First-principles data

| formula | functional | nearest-neighbour distance to Au at the saddle point for the most facile hop [Å] | Δz from the clean surface's topmost atom, at the saddle point of the hop with the lowest activation energy [Å] | Bader charge at the transition state for the most favourable hop [e] | abs(m_s) of the adatom from Hirshfeld partitioning, saddle point of the lowest-barrier hop [Bohr magnetons] |
|---|---|---|---|---|---|
| V adatom on Au(100) | r2SCAN+rVV10 | 2.52 | 1.84 | 0.97 | 3.22 |